Computed values

1. Ti4Zr3As4 (space group Immm, no. 71): DFT-PBEsol bulk modulus K 144 GPa
2. ordered InTa0.25Nb0.75O4 (space group C2, no. 5): MACE-MPA-0 (machine-learned potential) bulk modulus K 148 GPa
3. In2Ni3Co3 (space group Fmmm, no. 69): SevenNet-0 (machine-learned potential) bulk modulus K 159 GPa
4. Pd3PtIn4 (space group Im-3m): DFT-r2SCAN bulk modulus K 140 GPa
5. HfCs2BrCl4I (space group I4mm, no. 107): PET-OMat-S+D3(BJ) (machine-learned potential) bulk modulus K 12 GPa
6. BiAg5Ba2S6 (space group C2/m, no. 12): MACE-MPA-0 (machine-learned potential) bulk modulus K 52 GPa
7. V2TiN (space group P4/nmm, no. 129): PET-MAD-S 1.6 (machine-learned potential) bulk modulus K 188 GPa
8. Ga2ZnIr3 (space group P4/mmm, no. 123): DFT-PBEsol bulk modulus K 244 GPa
9. Ta3V3N10 (space group Amm2): MACE-MPA-0 (machine-learned potential) bulk modulus K 193 GPa
10. Zr5Te2S2 (space group C2/m): PET-OMat-S (machine-learned potential) bulk modulus K 69 GPa
11. Hf3AuN (space group Pm-3m): DFT-HSE06 bulk modulus K 185 GPa
12. BaGeP2 (space group I-42d, no. 122): DFT-r2SCAN bulk modulus K 52 GPa
13. Sn3In5Au2Cu2 (space group Fmm2, no. 42): MACE-MPA-0 (machine-learned potential) bulk modulus K 59 GPa
14. Al7Zn2 (space group P-31m, no. 162): MACE-MPA-0 (machine-learned potential) bulk modulus K 76 GPa
15. Zr3MgN4 (space group I4/mmm, no. 139): MACE-MPA-0 (machine-learned potential) bulk modulus K 209 GPa
16. Hf2ZrSe (space group Cmcm, no. 63): PET-OMat-S (machine-learned potential) bulk modulus K 116 GPa
17. TiCoAgAl (space group P4mm): DFT-PBEsol bulk modulus K 145 GPa
18. PtS2Cl2 (space group C2/m): rVV10 bulk modulus K 40 GPa
19. Ga2Sc6N (space group Fm-3m, no. 225): PET-MAD-S 1.6 (machine-learned potential) bulk modulus K 86 GPa
20. Ir2Ta (space group Cmmm, no. 65): MACE-MPA-0 (machine-learned potential) bulk modulus K 344 GPa
21. GaPd2Y3 (space group P4/mmm, no. 123): SevenNet-l3i5 (machine-learned potential) bulk modulus K 83 GPa
22. Pd2Nb3 (space group I4/mmm, no. 139): SevenNet-l3i5 (machine-learned potential) bulk modulus K 188 GPa
23. AlFe5Ti4 (space group P4/mmm, no. 123): DFT-PBEsol bulk modulus K 207 GPa
24. Bi2GaHf6 (space group P-62m, no. 189): DFT-r2SCAN bulk modulus K 115 GPa